Computed values

| compound | system | theory | remark | result |
|---|---|---|---|---|
| atomic Cu on I-precovered (6.8 nm⁻²) Al-terminated θ-CuAl$_2$(001) | 1.46 nm² cell | RPBE//rev-vdW-DF2 | the same calculation in rev-vdW-DF2 missed its lab check on clean surfaces; the surface itself rearranges; an adsorbed atom has sunk below the surface; an adsorbed state may be short-lived | formation energy referenced to solid Cu -0.27 eV; change in adsorption energy relative to the clean surface (positive = weaker binding) -0.59 eV |
| germanium (100) surface in the 2×1 reconstruction with one hydrogen atom at each end of every dimer | etch step F2(g) → F (on a further Ge and a further Ge) + F (on the site's neighbour Ge), with the surface's Ge-Ge parted (the first reaction of F2 near the Ge-Ge back bond of (*Ge)2(*GeH)GeF), 1.28 nm² cell | r2SCAN+rVV10 | not checked against measurements | ΔE$_{rxn}$ from isolated reactants to product -4.72 eV |